* ScCaSe2(10-10) slab (R-3m), slab thickness = 5.7 Å: LDA (remark: doubtful: it includes the strain energy of another functional's geometry) γ_surf 1.23 J/m2
* RhFeBaAs2(100) slab (I-4m2), slab thickness = 4.0 Å: SevenNet-0 (machine-learned potential) γ_surf 0.89 J/m2
* AuMn2N(11-20) slab (R-3m), slab thickness = 5.7 Å: r²SCAN (remark: doubtful: it includes the strain energy of another functional's geometry) γ_surf 1.48 J/m2
* GaAu2Mg(10-10) slab (P63/mmc), slab thickness = 3.8 Å: r²SCAN γ_surf 1.23 J/m2
* Ag2PdBa(10-10) slab (R-3m), slab thickness = 8.0 Å: rev-vdW-DF2 (remark: doubtful: it includes the strain energy of another functional's geometry) γ_surf 0.83 J/m2
* Al4GaCo5(110) slab (P4/mmm), slab thickness = 8.0 Å: HSE (remark: doubtful: it includes the strain energy of another functional's geometry) γ_surf 2.36 J/m2
* NbTiHfSi6(110) slab (Imm2), slab thickness = 9.1 Å: LDA (remark: doubtful: it includes the strain energy of another functional's geometry) γ_surf 1.76 J/m2
* AlGaIrCa(11-20) slab (R3m), slab thickness = 8.5 Å: MACE-MPA-0 (machine-learned potential) γ_surf 0.98 J/m2
* CoFe5Mn2(100) slab (I4mm), slab thickness = 7.9 Å: MEAM (force field) γ_surf 2.04 J/m2
* Ni2Fe3Mn2(100) slab (C2/m), slab thickness = 4.9 Å: LDA (remark: not the ground state; doubtful: it includes the strain energy of another functional's geometry) γ_surf 3.82 J/m2
* BiSnCs(10-10) slab (P63mc), slab thickness = 4.0 Å: PET-MAD-S 1.6 (machine-learned potential) γ_surf 0.32 J/m2
* PtSrBaO3(100) slab (C2/m), slab thickness = 12.9 Å: AM05 (remark: doubtful: it includes the strain energy of another functional's geometry) γ_surf 0.57 J/m2
* Co3Ta2Si(10-10) slab (P63/mmc), slab thickness = 8.3 Å: r²SCAN+rVV10 (remark: doubtful: it includes the strain energy of another functional's geometry) γ_surf 3.60 J/m2
* lapieite (NiCuSbS3), (001) surface, slab thickness = 12.1 Å: PET-OMat-S (machine-learned potential) γ_surf 0.25 J/m2
* AlMg2NaSe4(100) slab (I-42m), slab thickness = 9.4 Å: GGA-PBEsol γ_surf 0.61 J/m2
* BiInRh(110) slab (F-43m), slab thickness = 11.4 Å: SG4 (remark: doubtful: it includes the strain energy of another functional's geometry) γ_surf 0.87 J/m2
* WTaGe2Si2(110) slab (P4/mmm), slab thickness = 6.9 Å: r²SCAN γ_surf 2.09 J/m2
* SnNi2Zr2(100) slab (P42/mnm), slab thickness = 14.0 Å: r²SCAN+rVV10 (remark: doubtful: it includes the strain energy of another functional's geometry) γ_surf 2.24 J/m2
* SnC (tin monocarbide) (R-3m), (11-20) surface, slab thickness = 7.1 Å: GGA-PBEsol γ_surf 0.54 J/m2
* Ag2MgSiS4(100) slab (I-42m), slab thickness = 11.0 Å: r²SCAN+D3(BJ) γ_surf 0.93 J/m2
* InRhO3 (Pnma), (001) surface, 5.3 Å film: GGA-PBEsol γ_surf 1.54 J/m2
* CuAg2Mg(100) slab (I4/mmm), slab thickness = 8.0 Å: r²SCAN+D3(BJ) γ_surf 1.46 J/m2
* GaZn2NO2(100) slab (Cmc21), slab thickness = 9.6 Å: r²SCAN γ_surf 0.95 J/m2
* NbLaNaKO5(100) slab (P4/nmm), slab thickness = 11.5 Å: MS0 (remark: doubtful: it includes the strain energy of another functional's geometry) γ_surf 0.81 J/m2
* InCuRhNb(110) slab (F-43m), slab thickness = 6.7 Å: HSE (remark: doubtful: it includes the strain energy of another functional's geometry) γ_surf 1.83 J/m2
* Sc2SbTe (R-3m), (11-20) surface, 4.1 Å film: r²SCAN+SOC (remark: doubtful: it includes the strain energy of another functional's geometry) γ_surf 0.79 J/m2
* Al3PtRhRu(010) slab (Amm2), slab thickness = 6.2 Å: r²SCAN+SOC (remark: doubtful: it includes the strain energy of another functional's geometry) γ_surf 2.17 J/m2
* Rh2Ge(100) slab (Pnma), slab thickness = 8.1 Å: GGA-PBEsol γ_surf 2.06 J/m2
* BiHgRbBr6(11-20) slab (P312), slab thickness = 14.6 Å: mBEEF (remark: doubtful: it includes the strain energy of another functional's geometry) γ_surf 0.03 J/m2
* NaCs3Te4(010) slab (Immm), slab thickness = 9.7 Å: SCAN+rVV10 (remark: doubtful: it includes the strain energy of another functional's geometry) γ_surf 0.38 J/m2
* AgCuNiSn (Ama2), (010) surface, 8.9 Å film: GGA-PBEsol γ_surf 0.99 J/m2
* Cu2Co(001) slab (P2/m), slab thickness = 12.3 Å: r²SCAN γ_surf 1.92 J/m2